hybrid DFT (HSE06) run on V₃Ni₅ (Pbam, No. 55) finished: near-Fermi-level density of states (DOS, window half-width ≈ 0.4 eV) = 0.617 states/eV per atom
DFT (r2SCAN) run on iridium monoboride (IrB) (P-6m2, No. 187), (11-20)-oriented surface, 13.6 Å film finished: near-Fermi-level density of states (DOS, window half-width ≈ 0.2 eV) = 0.413 states/eV per atom
DFT (r2SCAN) run on SrRh₂ (P6₃/mmc, No. 194), silver substituting for rhodium (Ag_Rh) (site 1 of 2), 4.17% Ag finished: near-Fermi-level density of states (DOS, window half-width ≈ 0.4 eV) = 0.903 states/eV per atom
TM run on ZrPd₁₄Au (P4/mmm, No. 123), neutral zirconium antisite on the palladium site (Zr_Pd) (site 5 of 5), 32-atom cell finished: near-Fermi-level density of states (DOS, window half-width ≈ 0.4 eV) = 0.887 states/eV per atom
LDA+U run on KFeMo₂O₈ (P-3, No. 147), neutral iron antisite on the molybdenum site (Fe_Mo), 36-atom cell finished: total spin magnetic moment of the cell = 17 μB, largest single-site spin moment (m_max) = 4.117 μB
mBJ run on GaAl₅As₆ (P-4m2, No. 115), neutral gallium antisite on the aluminum site (Ga_Al) (site 2 of 3), 48-atom cell finished: energy at which optical absorption first reaches 10 per micrometre = 3.166 eV, reflectance (589 nm) = 27.05 %, index of refraction at 589 nm = 3.167, extinction coefficient at 589 nm = 0.001, index of refraction at 193 nm = 1.361, extinction coefficient at 193 nm = 2.750
r2SCAN+SOC run on HfTa3N6 (P21/m), neutral N vacancy (site 5 of 6), 40-atom cell, from the pure elements (remark: doubtful: it includes the strain energy of another functional's geometry) finished: formation energy = 2.92 eV
r2SCAN+rVV10 run on V₃Cr₅ (P4/mmm, No. 123) finished: near-Fermi-level density of states (DOS, window half-width ≈ 0.4 eV) = 0.690 states/eV per atom